First-principles data

Within r2SCAN meta-GGA, V_O in amorphous Ga-Zn-O (Ga:Zn = 2:1 at. ratio) (168-atom supercell, sample 6) (remark: a learned potential made the glass; not checked against measurements) is found to have an effective long-range hopping barrier with the deepest site as energy zero, charge +2 of 1.14 eV.
interstitial H in amorphous In-Zn oxide (In:Zn = 2:1) (168-atom sample no. 4) was studied in HSE06 (relaxed in HSE06) (remark: a learned potential made the glass; the activation energy is too high, to judge by measurements), where its effective long-range hopping barrier with the deepest site as energy zero, charge +1 equals 1.39 eV.
Within HSE06 hybrid DFT, O vacancy in amorphous In–Ga–Zn–O with a cation ratio In:Ga:Zn of 10:1:1 (averaged across samples) (remark: a learned potential made the glass; not checked against measurements) is found to have an effective long-range hopping barrier with the deepest site as energy zero, charge +2 of 1.29 eV.
an O vacancy in amorphous In-Ga-Zn oxide (In:Ga:Zn = 5:1:6) (162-atom sample no. 7) was studied in r2SCAN meta-GGA (remark: a learned potential made the glass; not checked against measurements; corrected for the glass's own relaxation), where its effective long-range hopping barrier with the deepest site as energy zero, charge +2 equals 1.17 eV.